Computed values

Within r2SCAN+U, SrNiF6 (space group R-3) is found to have an electron DOS mass m_de of 12 m_0, an effective conduction band density of states (300 K) of 1.1e+21 per cm³, a gap to the next-higher conduction band of 0.06 eV, a hole mass of 7.1 m_0, a hole DOS effective mass of 18 m_0 and an effective density of states in the valence band at 300 K of 2e+21 per cm³. Within r2SCAN+rVV10, Y6Bi2Sb3Te (space group C2/m) is found to have an E_F-referenced center of mass of the occupied Te 5p partial DOS of -4.17 eV. CaCu2S2 (space group P-3m1) was studied in DFT-r2SCAN, where its bulk elastic modulus equals 83 GPa. Within r2SCAN+rVV10, Ba2ScZrS6 (space group P21/c) is found to have a number of 5p electrons per barium atom in filled states of 6.0, an E_F-referenced center of mass of the occupied Ba 5p partial DOS of -11.98 eV, a number of 3d electrons per scandium atom in filled states of 1.7, a number of 4d electrons per zirconium atom in filled states of 2.7, a number of 3p electrons per sulfur atom in filled states of 4.9 and an E_F-referenced center of mass of the occupied S 3p partial DOS of -1.75 eV. Within DFT-HSE06, Bi2CuScS5 (space group Cmc21) is found to have a computed energy gap of 1.68 eV. Within DFT-HSE06, Li2MgPuS4 (space group P2/m) is found to have a computed minimum direct band gap of 1.88 eV. Cu2Br3F (space group C2/m) was studied in r2SCAN+U+rVV10, where its magnetization M equals 0.00 Bohr magnetons per atom. Sr2Ca2MnFe3O12 (space group Pm) was studied in DFT-HSE06, where its size of the largest magnetic moment inside any iron atomic sphere equals 3.55 μB and its size of the largest magnetic moment inside any manganese atomic sphere equals 2.79 μB. cubic SrTcO3 was studied in DFT-HSE06, where its computed minimum direct band gap equals 2.93 eV. ScZrAu (space group Cmcm) was studied in DFT-r2SCAN, where its magnetization M equals 0.00 Bohr magnetons per atom. C13H16ClN5O3PtS (space group P-1) was studied in r2SCAN+rVV10, where its nearest-neighbour N–H distance equals 1.02 angstrom, its nearest-neighbour C–H distance equals 1.08 angstrom, its nearest-neighbour O–N distance equals 1.24 angstrom, its nearest-neighbour C–N distance equals 1.33 angstrom, its C–C nearest-neighbor distance equals 1.35 angstrom and its nearest-neighbour C–S distance equals 1.71 angstrom. Within r2SCAN+U, Ba6ZnCo5Si6O24 (space group P1) is found to have an average Bader volume per Ba atom of 24.9 Å3, an average Bader volume per Zn atom of 11.0 Å3, an average Bader volume per Co atom of 11.6 Å3, an average Bader volume per Si atom of 2.8 Å3 and an average Bader volume per O atom of 16.3 Å3. Within DFT-HSE06, TeSe2O6 (space group R3) is found to have a computed minimum direct band gap of 2.28 eV, a computed E_gap with SO coupling of 1.96 eV and a computed lowest direct energy gap with spin–orbit effects of 1.97 eV. M-Nb2O5 was studied in DFT-HSE06, where its computed energy gap equals 2.86 eV. Experimentally, Nb2O5 (amorphous) has a band gap of 3.4 eV. Within DFT-r2SCAN, YRhPtAu (space group Pmmm) (remark: metallic, and in good metals electrons carry most of the heat) is found to have a B/G ratio of 2.36, a longitudinal sound velocity of 4.27 km s⁻¹, a speed of sound (transverse waves) of 2.22 km s⁻¹, a Debye-averaged speed of sound of 2.48 km s⁻¹, a θ_Debye of 285 K and a κ_ph,min of 0.72 W/m-K. Within DFT-r2SCAN, SmCo12B6 (space group R-3m) is found to have a local magnetic moment on Sm excluding 4f moments of -0.09 μB and a local magnetic moment on B excluding 4f moments of -0.07 μB. Sc2(SO4)3 (space group R-3c) was studied in DFT-r2SCAN, where its average Bader volume per Sc atom equals 8.3 Å3, its average Bader volume per S atom equals 3.4 Å3 and its average Bader volume per O atom equals 16.6 Å3. U2SbO2 (space group I4/mmm) was studied in DFT-r2SCAN, where its imaginary part of the interband dielectric function at 3 eV equals 8.2 and its imaginary part of the interband dielectric function at 5 eV equals 7.0. Within DFT-r2SCAN, Pb3V2O8 (space group P21/c) is found to have an electron DOS mass m_de of 4.3 m_0, an effective conduction band density of states (300 K) of 2.2e+20 per cm³, a gap to the next-higher conduction band of 0.01 eV, a hole mass of 4.2 m_0, a hole DOS effective mass of 5.9 m_0 and an effective density of states in the valence band at 300 K of 3.6e+20 per cm³. RhCu3 (space group Pm-3m) was studied in DFT-r2SCAN, where its ΔE_f equals 0.04 eV atom⁻¹. CsRb4CuO2Se (space group P4/mmm) was studied in r2SCAN+rVV10, where its energy offset between the first and second valence bands equals 0.00 eV. Within DFT-r2SCAN, ScZrAs (space group P4/nmm) is found to have a nearest-neighbour Sc–As distance of 2.76 angstrom and a Zr–Zr nearest-neighbor distance of 2.83 angstrom. Within DFT-r2SCAN, NiRuZnGa (space group F-43m) is found to have a nearest-neighbour Ni–Ga distance of 2.54 angstrom, a nearest-neighbour Ni–Zn distance of 2.54 angstrom and a nearest-neighbour Ru–Zn distance of 2.54 angstrom. Cs4HfTe4 (space group I-42m) was studied in r2SCAN+rVV10, where its energy offset between the first and second valence bands equals 0.00 eV.